With r2SCAN+rVV10, we obtain for an orthorhombic (Pca2_1) HfO₂(001) ferroelectric capacitor with Ti-terminated TiN(111) electrodes at zero bias (8 cation planes thick, rock-salt TiN strained to fit the film, abrupt single-domain model, polarization counted from cubic fluorite, with 1/2 O removed and 1/2 N added for each outermost cation at its top interface, polarized away from the top interface, at the interface that the polarization points away from) (remark: not checked against measurements) a maximum height of the film's O atoms above its outermost cation plane of 1.63 angstrom.
Calculations on an orthorhombic (Pca2_1) ZrO₂(001) ferroelectric capacitor with Mo(110) electrodes at zero bias (8 cation planes thick, bcc Mo strained to fit the film, abrupt single-domain model, polarization counted from cubic fluorite, with 1/2 F added for each outermost cation at its top interface, polarized away from the top interface, at the interface that the polarization points away from) with r2SCAN+rVV10 (remark: not checked against measurements) yield a maximum height of the film's O atoms above its outermost cation plane of 1.77 angstrom.